According to N12-SX, Ge3Si [P-3m1] has a computed smallest direct gap of 1.092 eV.

According to HSE06, tetragonal ordered Sc0.25In0.25Al0.5N [P-4m2] (under biaxial strain of -2.4% in the (100) plane) has a computed smallest direct gap of 3.194 eV.

According to PBEsol+D3(BJ), trigonal B2Al4P3As3 [P3m1] has a computed smallest direct gap of 0.303 eV.

According to HSE06, Ba2LuAsO6 [Fm-3m] has a computed smallest direct gap of 4.954 eV.

At the HSEsol level, rhombohedral PbZn3Se2Te2 [R3m] shows a computed smallest direct gap of 1.476 eV and a hole mass (harmonic mean over directions) of 0.393 m_e.

At the LDA level, tetragonal In3Ga2AlP6 [P-4m2] shows a computed smallest direct gap of 1.090 eV.

At the PBE0-1/3 level, orthorhombic ordered AlP0.5As0.25Sb0.25 [Pmm2] (at 1.5 GPa) shows a computed smallest direct gap of 2.434 eV.

According to DD-r2SCANH+SOC, monoclinic ordered Al0.5Ga0.5VO4 [Cm] has a computed smallest direct gap of 4.431 eV.

According to evGW0@r2SCAN, orthorhombic Pb3CaTe4 [Cmmm] has a computed smallest direct gap of 1.318 eV.

At the HSE06 level, monoclinic Na2LaBiS4 [P2/m] (under uniaxial strain of +1.5% in the [100] direction, other dimensions fixed) shows a computed smallest direct gap of 2.856 eV.

According to mBJ, tetragonal BeZnSi2P4 [I-4] has a computed smallest direct gap of 2.022 eV.

According to rVV10, triclinic Mg4Cd2TeSe5 [P1] (+1% [001] uniaxial strain) has a computed smallest direct gap of 1.480 eV.

According to DD-RSH-CAM, NaLaOsH6 [F-43m] has a computed smallest direct gap of 4.829 eV.

At the HSE06 level, Mg2SeTe [P3m1] (-1% biaxial strain in the (0001) plane) shows a computed smallest direct gap of 2.595 eV.

According to HSE06, InScGe2O7 [C2] has a computed smallest direct gap of 4.769 eV.

At the GW (G0W0 from HSE06) level, Cu2CdGeTe4 [I-42m] shows a computed smallest direct gap of 0.658 eV.

At the HISS+SOC level, orthorhombic Ga2BiSbO8 [Immm] (same cell size and shape as Al2BiSbO8) shows a computed smallest direct gap of 3.765 eV.

At the HSE06 level, C54 RuAl2 (-1.5% [010] uniaxial strain) shows a computed smallest direct gap of 1.753 eV, an energy relative to the unstrained cell of 3.250 meV/atom and a uniaxial stress, positive in tension of -5.178 GPa.

According to HSE06, cubic BaSnF6 [Fm-3m] ((001) biaxial strain, ε∥ = +1.6%, ε⊥ = 0) has a computed smallest direct gap of 8.009 eV, an energy relative to the unstrained cell of 4.019 meV/atom and a mean in-plane stress, positive in tension of 1.597 GPa.

At the rVV10 level, monoclinic ordered Ga2Se1.5Te1.5 [Cm] (remark: doubtful: it relaxed to a cell whose proportions differ from the given one's by over 8%) shows a computed smallest direct gap of 0.340 eV.

At the r2SCANh level, tetragonal CuAgB2S4 [I-4] (under biaxial strain of +1.2% in the (100) plane) shows a computed smallest direct gap of 2.969 eV, an energy relative to the unstrained cell of 2.044 meV/atom and a mean in-plane stress, positive in tension of 1.790 GPa.

According to PBEsol, InNbO3 [P4mm] (remark: doubtful: it relaxed to a cell whose proportions differ from the given one's by over 8%) has a computed smallest direct gap of 1.489 eV.

According to r2SCAN, tetragonal Cu2ZnSnS4 [P-42m] ((001) biaxial strain, ε∥ = -3.6%, ε⊥ = 0) has a computed smallest direct gap of 0.469 eV.

According to HSE06, monoclinic ordered Mg0.4Cd0.4Hg0.2Se0.2Te0.8 [Cm] (under biaxial strain of -3% in the (010) plane) has a computed smallest direct gap of 1.514 eV, an energy relative to the unstrained cell of 12.39 meV/atom and a mean in-plane stress, positive in tension of -1.970 GPa.